DFT results

r²SCAN+rVV10 run on one CO molecule on a suspended pristine bilayer of hexagonal SiO2, at the bottom of the physisorption potential well finished: O-C bond length in the molecule = 1.136 Å, greatest distance by which a membrane atom is displaced = 0.01 Å, net spin magnetisation = 0.00 Bohr magnetons